{"compound": "antipolar Pbca ZrO2 (001) slab in vacuum (6 cation layers)", "system": "indexed on a 10.1 × 5.3 × 5.1 Å cell, bare, doped with 2 Gd for Zr and 1 O vacancy per 53 Å² cell, dopants in the second cation layer", "method": "r2SCAN on r2SCAN+rVV10 geometries", "remark": "the same calculation in r2SCAN+rVV10 missed its lab check; the doped film is only metastable with the dopants in the middle; includes a rearrangement of a face with the dopants in the middle", "E_seg vs. mid-film position (negative = favourable) [eV per Gd]": -0.584}